Simulation summary

Crystal	Symmetry	Case	Theory	Surface energy σ [J/m^2]
intermetallic LaPtGa6(101) surface	P4/mmm, No. 123	-	r2SCAN	1.03
LiCuGa2S4 (lithium copper gallium sulfide)	I-42m, No. 121	(102) face	r2SCAN	0.55